Calculations on the point defect Pt_Ga in zinc-blende GaP with DD-RSH-CAM yield a distance from the Pt atom to its nearest neighbour, P (charge +1) of 2.28 Å, a displacement of the Pt atom from the lattice site (charge +1) of 0.20 Å, a distance from the Pt atom to its nearest neighbour, P (charge 0) of 2.31 Å, a displacement of the Pt atom from the lattice site (charge 0) of 0.15 Å, a distance from the Pt atom to its nearest neighbour, P (charge -1) of 2.30 Å and a displacement of the Pt atom from the lattice site (charge -1) of 0.19 Å.